1. OH-terminated amorphous HfO2 (6.7 OH nm⁻²), inhibitor layer of 1-octanethiol (bound by OctSH + OH* → C8H17S* + H2O), A = 1.19 nm², θ = 0.8 molecules nm⁻²: r2SCAN+rVV10 (remark: one patch of a glass that a learned potential made) slab HOMO energy vs. vacuum -5.84 eV, slab CBM vs. vacuum -1.56 eV